DFT results

With rVV10, we obtain for Ga3 In1 Se3 Te1 in Cm a lowest zone-centre optic mode frequency (negative when imaginary) of 42.18 cm^-1.
Calculations on Ag2 Cd1 O4 in I41/a with DFT-r2SCAN yield a conduction-band effective mass of 2.45 m_0.
With DFT-r2SCAN, we obtain for a (100)-oriented La2 Pd2 Sn1 surface in P4/mbm (film 3.9 angstroms in thickness) (remark: doubtful) a density of states within about 0.2 eV of the Fermi energy of 0.886 states/eV per atom.
Calculations on a (100)-oriented Cs2 Ge1 I4 surface in I4/mmm (film 14.5 angstroms in thickness) with DFT-HSE06 yield a computed lowest direct bandgap of 1.586 eV.
Calculations on a substitutional In impurity at the Al site in Al1 Ga1 La1 in P63/mmc (1 of 8 replaced) with HSE12s yield a density of states within about 0.4 eV of the Fermi energy of 0.467 states/eV per atom.
With DFT-PBEsol, we obtain for a neutral Mo interstitial in Ti7MoCN3 in Cm (36-atom cell) a density of states within about 0.4 eV of the Fermi energy of 0.546 states/eV per atom.
Calculations on sodium chromate in I-42m with TPSS yield a computed largest spacing between adjacent energy levels near the Fermi level of 3.054 eV and a computed E_LUMO − E_HOMO of 3.054 eV.
With PET-MAD-S 1.6 (machine-learned potential), we obtain for a (100)-oriented Bi2 Rh1 Y1 surface in P4/nmm (film 11.3 angstroms in thickness) a surface energy γ of 0.66 J m⁻².